DFT results

When InSBr (space group P3m1) is calculated with r2SCAN+rVV10, the main component Vzz of the EFG tensor at In is 9.43 ×10²¹ V/m², the asymmetry parameter η of the In EFG tensor is 0.00, the abs(CQ) for In is 176 MHz, the maximum indium nuclear quadrupole resonance (NQR) frequency is 29.3 MHz, the main component Vzz of the EFG tensor at S is -5.41 ×10²¹ V/m² and the asymmetry parameter η of the S EFG tensor is 0.00. We ran r2SCAN+rVV10 on AuGaTe2 (space group P1) and found that its main component Vzz of the EFG tensor at Ga is 11.3 ×10²¹ V/m², its asymmetry parameter η of the Ga EFG tensor is 0.15, its abs(CQ) for Ga is 46.8 MHz and its maximum gallium nuclear quadrupole resonance (NQR) frequency is 23.5 MHz. When Sr2CeMnO6 (space group P21/c) is calculated with r2SCAN+U, the main component Vzz of the EFG tensor at Sr is -3.99 ×10²¹ V/m², the asymmetry parameter η of the Sr EFG tensor is 0.52, the abs(CQ) for Sr is 29.4 MHz, the maximum strontium nuclear quadrupole resonance (NQR) frequency is 4.79 MHz, the main component Vzz of the EFG tensor at Mn is -0.153 ×10²¹ V/m² and the asymmetry parameter η of the Mn EFG tensor is 0.77. We ran r2SCAN+U+rVV10 on CsTi2Cl7 (space group P2/c) and found that its main component Vzz of the EFG tensor at Cs is -1.90 ×10²¹ V/m², its asymmetry parameter η of the Cs EFG tensor is 0.71, its abs(CQ) for Cs is 0.157 MHz, its maximum cesium nuclear quadrupole resonance (NQR) frequency is 0.032 MHz, its main component Vzz of the EFG tensor at Ti is 5.56 ×10²¹ V/m² and its asymmetry parameter η of the Ti EFG tensor is 0.07. When MgZn2Sb2 (space group P-3m1) is calculated with r²SCAN, the main component Vzz of the EFG tensor at Mg is 0.12 ×10²¹ V/m², the asymmetry parameter η of the Mg EFG tensor is 0.00, the abs(CQ) for Mg is 0.587 MHz, the maximum magnesium nuclear quadrupole resonance (NQR) frequency is 0.176 MHz, the main component Vzz of the EFG tensor at Zn is 0.06 ×10²¹ V/m² and the asymmetry parameter η of the Zn EFG tensor is 0.00. We ran r²SCAN on GaCr2V2S8 (space group Imm2) and found that its main component Vzz of the EFG tensor at Ga is 0.27 ×10²¹ V/m², its asymmetry parameter η of the Ga EFG tensor is 0.57, its abs(CQ) for Ga is 1.10 MHz, its maximum gallium nuclear quadrupole resonance (NQR) frequency is 0.579 MHz, its main component Vzz of the EFG tensor at Cr is 1.39 ×10²¹ V/m² and its asymmetry parameter η of the Cr EFG tensor is 0.44. When Sc2Pd3Cu2 (space group C2/m) is calculated with r²SCAN, the main component Vzz of the EFG tensor at Sc is 1.57 ×10²¹ V/m², the asymmetry parameter η of the Sc EFG tensor is 0.09, the abs(CQ) for Sc is 8.34 MHz, the maximum scandium nuclear quadrupole resonance (NQR) frequency is 1.78 MHz, the main component Vzz of the EFG tensor at Cu is -1.33 ×10²¹ V/m² and the asymmetry parameter η of the Cu EFG tensor is 0.53. We ran r²SCAN on clathrate-II RbNa2Ge17 and found that its main component Vzz of the EFG tensor at Rb is 0.00 ×10²¹ V/m², its main component Vzz of the EFG tensor at Na is -0.04 ×10²¹ V/m², its asymmetry parameter η of the Na EFG tensor is 0.00, its abs(CQ) for Na is 0.101 MHz and its maximum sodium nuclear quadrupole resonance (NQR) frequency is 0.051 MHz. We ran r2SCAN+U on CsNa2MoF6 (space group P21/c) and found that its main component Vzz of the EFG tensor at Cs is -11.9 ×10²¹ V/m², its asymmetry parameter η of the Cs EFG tensor is 0.86, its abs(CQ) for Cs is 0.990 MHz, its maximum cesium nuclear quadrupole resonance (NQR) frequency is 0.195 MHz, its main component Vzz of the EFG tensor at Na is 0.96 ×10²¹ V/m² and its asymmetry parameter η of the Na EFG tensor is 0.89. When C15H17F2NO2 (space group P21) is calculated with r2SCAN+rVV10, the main component Vzz of the EFG tensor at N is -12.1 ×10²¹ V/m², the asymmetry parameter η of the N EFG tensor is 0.10, the abs(CQ) for N is 5.97 MHz and the maximum nitrogen nuclear quadrupole resonance (NQR) frequency is 4.62 MHz. We ran r²SCAN on SrMgCu2Ge2 (space group P-3m1) and found that its main component Vzz of the EFG tensor at Ge is 7.97 ×10²¹ V/m², its asymmetry parameter η of the Ge EFG tensor is 0.00, its abs(CQ) for Ge is 37.7 MHz and its maximum germanium nuclear quadrupole resonance (NQR) frequency is 6.29 MHz. When Rb2Na4P6O18·6H2O (space group P-1) is calculated with r²SCAN, the main component Vzz of the EFG tensor at Rb is 4.16 ×10²¹ V/m², the asymmetry parameter η of the Rb EFG tensor is 0.12, the abs(CQ) for Rb is 13.4 MHz and the maximum rubidium nuclear quadrupole resonance (NQR) frequency is 6.73 MHz. When Pd16SbP5 (space group P-1) is calculated with r²SCAN, the main component Vzz of the EFG tensor at Sb is 13.9 ×10²¹ V/m², the asymmetry parameter η of the Sb EFG tensor is 0.66, the abs(CQ) for Sb is 182 MHz and the maximum antimony nuclear quadrupole resonance (NQR) frequency is 51.0 MHz. When Na2CeSn3Se6 (space group C2/m) is calculated with r2SCAN+rVV10, the main component Vzz of the EFG tensor at Na is -0.178 ×10²¹ V/m², the asymmetry parameter η of the Na EFG tensor is 0.12, the abs(CQ) for Na is 0.448 MHz and the maximum sodium nuclear quadrupole resonance (NQR) frequency is 0.225 MHz. We ran r2SCAN+rVV10 on Ra2PoF2 (space group I4/mmm) and found that its main component Vzz of the EFG tensor at Ra is 12.6 ×10²¹ V/m², its asymmetry parameter η of the Ra EFG tensor is 0.00, its main component Vzz of the EFG tensor at Po is 8.94 ×10²¹ V/m², its asymmetry parameter η of the Po EFG tensor is 0.00, its main component Vzz of the EFG tensor at F is 0.014 ×10²¹ V/m² and its asymmetry parameter η of the F EFG tensor is 0.00. We ran r2SCAN+U on Bi2MnIrO8 (space group Cmmm) and found that its main component Vzz of the EFG tensor at Bi is 15.0 ×10²¹ V/m², its asymmetry parameter η of the Bi EFG tensor is 0.93, its abs(CQ) for Bi is 153 MHz, its maximum bismuth nuclear quadrupole resonance (NQR) frequency is 23.6 MHz, its main component Vzz of the EFG tensor at Mn is 1.20 ×10²¹ V/m² and its asymmetry parameter η of the Mn EFG tensor is 0.30. When Cs2KUTe4 (space group P2/m) is calculated with r2SCAN+rVV10, the main component Vzz of the EFG tensor at K is -0.96 ×10²¹ V/m², the asymmetry parameter η of the K EFG tensor is 0.84, the abs(CQ) for K is 1.40 MHz and the maximum potassium nuclear quadrupole resonance (NQR) frequency is 0.780 MHz. We ran r2SCAN+rVV10 on C14H14MoO6 (space group P-1) and found that its main component Vzz of the EFG tensor at Mo is 7.99 ×10²¹ V/m², its asymmetry parameter η of the Mo EFG tensor is 1, its abs(CQ) for Mo is 4.25 MHz and its maximum molybdenum nuclear quadrupole resonance (NQR) frequency is 1.12 MHz. When SrIrCu (space group Imma) is calculated with r²SCAN, the main component Vzz of the EFG tensor at Sr is -3.26 ×10²¹ V/m², the asymmetry parameter η of the Sr EFG tensor is 0.96, the abs(CQ) for Sr is 24.0 MHz, the maximum strontium nuclear quadrupole resonance (NQR) frequency is 3.69 MHz, the main component Vzz of the EFG tensor at Cu is -6.87 ×10²¹ V/m² and the asymmetry parameter η of the Cu EFG tensor is 0.16. When SrCrTeO6 (space group P-31c) is calculated with r²SCAN, the main component Vzz of the EFG tensor at Sr is -4.62 ×10²¹ V/m², the asymmetry parameter η of the Sr EFG tensor is 0.63, the abs(CQ) for Sr is 34.1 MHz, the maximum strontium nuclear quadrupole resonance (NQR) frequency is 5.49 MHz, the main component Vzz of the EFG tensor at Cr is -8.10 ×10²¹ V/m² and the asymmetry parameter η of the Cr EFG tensor is 0.01. We ran r²SCAN on NiGaV3Se8 (space group R3m) and found that its main component Vzz of the EFG tensor at Ni is 0.80 ×10²¹ V/m², its asymmetry parameter η of the Ni EFG tensor is 0.00, its abs(CQ) for Ni is 3.12 MHz, its maximum nickel nuclear quadrupole resonance (NQR) frequency is 1.56 MHz, its main component Vzz of the EFG tensor at Ga is 0.33 ×10²¹ V/m² and its asymmetry parameter η of the Ga EFG tensor is 0.00. When LaSb2O6 (space group P-31m) is calculated with r²SCAN, the main component Vzz of the EFG tensor at La is -5.04 ×10²¹ V/m², the asymmetry parameter η of the La EFG tensor is 0.00, the abs(CQ) for La is 25.1 MHz, the maximum lanthanum nuclear quadrupole resonance (NQR) frequency is 5.38 MHz, the main component Vzz of the EFG tensor at Sb is 4.56 ×10²¹ V/m² and the asymmetry parameter η of the Sb EFG tensor is 0.00. We ran r2SCAN+rVV10 on PdTeBr2 (space group P-1) and found that its main component Vzz of the EFG tensor at Te is 51.4 ×10²¹ V/m² and its asymmetry parameter η of the Te EFG tensor is 0.38. We ran r²SCAN on KAc2(IO6)(O2) (space group P2/m) and found that its main component Vzz of the EFG tensor at I is -3.47 ×10²¹ V/m², its asymmetry parameter η of the I EFG tensor is 0.21, its abs(CQ) for I is 57.7 MHz and its maximum iodine nuclear quadrupole resonance (NQR) frequency is 17.2 MHz.